Computed values

trigonal SrCeInBr6 [P-31c] by r2SCAN+U => cerium site moment 1.01 Bohr magnetons